Task: estimate the HISS result for V_Al near the a-Al$_{2}$O$_{3}$/a-InGaZnO$_{4}$ interface (1.8 Å from interface 1 on the amorphous Al$_{2}$O$_{3}$ side) (remark: one site in one model; shallow levels aren't counted; includes a wider rearrangement of the stack).
Answer: stable charge with the Fermi level at the VBM of amorphous InGaZnO4 0.00 e and stable charge with the Fermi level at the CBM of amorphous InGaZnO4 -3 e